Simulation summary

compound	system	method	remark	ΔΔE_ads vs. clean surface (positive = weaker binding) [eV]
CH₂OH adsorbed on Ru(0001) precovered with 1.3 hfac per nm²	1.59 nm² cell, hfac: hexafluoroacetylacetonate	rev-vdW-DF2	this method missed its lab check on clean surfaces; the clean surface's cell may differ in width	-0.35